First-principles data

At the PBEsol+D3 level, the InGaAlAs3(100) surface (space group Imm2, orthorhombic) (d_slab = 4.1 Å) shows a calculated E_gap of 1.44 eV.

According to PBEsol, the TiHfCN(11-20) surface (space group R3m, rhombohedral) (d_slab = 9.5 Å) (remark: doubtful: it includes the strain energy of another functional's geometry) has a surface energy per unit area of 3.45 J m⁻².